{"formula": "tetragonal YAsO4", "sg": "I41/amd", "case": "temperature: 300", "xc": "Boltzmann equation in PET-MAD, on a structure that the potential relaxed and DFT didn't", "mean lattice thermal conductivity at 300 K by the Boltzmann equation in a learned potential [W/(m K)]": 13.82, "lattice thermal conductivity in its best direction at 300 K by the Boltzmann equation in a learned potential [W/(m K)]": 19.99, "lattice thermal conductivity in its worst direction at 300 K by the Boltzmann equation in a learned potential [W/(m K)]": 10.73, "ratio of the best direction's lattice thermal conductivity to the worst's at 300 K by the Boltzmann equation in a learned potential": 1.86, "mean lattice thermal conductivity with one isotope of each element at 300 K by the Boltzmann equation in a learned potential [W/(m K)]": 13.84, "mean width of the phonons, as a share of their frequency, at 300 K by the Boltzmann equation in a learned potential [%]": 1.16}
{"formula": "Cu4Zn2SnSiTe8", "sg": "P-4", "case": "temperature: 300", "xc": "Boltzmann equation in PET-MAD, on a structure that the potential relaxed and DFT didn't", "mean lattice thermal conductivity at 300 K by the Boltzmann equation in a learned potential [W/(m K)]": 7.60, "lattice thermal conductivity in its best direction at 300 K by the Boltzmann equation in a learned potential [W/(m K)]": 7.77, "lattice thermal conductivity in its worst direction at 300 K by the Boltzmann equation in a learned potential [W/(m K)]": 7.26, "ratio of the best direction's lattice thermal conductivity to the worst's at 300 K by the Boltzmann equation in a learned potential": 1.07, "mean lattice thermal conductivity with one isotope of each element at 300 K by the Boltzmann equation in a learned potential [W/(m K)]": 7.77, "mean width of the phonons, as a share of their frequency, at 300 K by the Boltzmann equation in a learned potential [%]": 1.19}
{"formula": "orthorhombic ordered Sn0.25Ge0.75O2", "sg": "Cmmm", "case": "temperature: 300", "xc": "Boltzmann equation in PET-MAD, on a structure that the potential relaxed and DFT didn't", "mean lattice thermal conductivity at 300 K by the Boltzmann equation in a learned potential [W/(m K)]": 27.71, "lattice thermal conductivity in its best direction at 300 K by the Boltzmann equation in a learned potential [W/(m K)]": 35.31, "lattice thermal conductivity in its worst direction at 300 K by the Boltzmann equation in a learned potential [W/(m K)]": 22.30, "ratio of the best direction's lattice thermal conductivity to the worst's at 300 K by the Boltzmann equation in a learned potential": 1.58, "mean lattice thermal conductivity with one isotope of each element at 300 K by the Boltzmann equation in a learned potential [W/(m K)]": 28.96, "mean width of the phonons, as a share of their frequency, at 300 K by the Boltzmann equation in a learned potential [%]": 0.98}
{"formula": "rhombohedral MgTiO3", "sg": "R-3", "case": "temperature: 300", "measured": "thermal conductivity 6.7 W/(m K) (ceramic, 298 K, 1.7% porosity)", "xc": "Boltzmann equation in PET-MAD, on a structure that the potential relaxed and DFT didn't", "mean lattice thermal conductivity at 300 K by the Boltzmann equation in a learned potential [W/(m K)]": 12.43, "lattice thermal conductivity in its best direction at 300 K by the Boltzmann equation in a learned potential [W/(m K)]": 12.49, "lattice thermal conductivity in its worst direction at 300 K by the Boltzmann equation in a learned potential [W/(m K)]": 12.40, "ratio of the best direction's lattice thermal conductivity to the worst's at 300 K by the Boltzmann equation in a learned potential": 1.01, "mean lattice thermal conductivity with one isotope of each element at 300 K by the Boltzmann equation in a learned potential [W/(m K)]": 12.57, "mean width of the phonons, as a share of their frequency, at 300 K by the Boltzmann equation in a learned potential [%]": 1.78}